Calculated properties

According to r2SCAN, potassium fluorotrioxochromate(VI) (KCrO<sub>3</sub>F) in P1 has a mean electron effective mass of 7.80 m_e.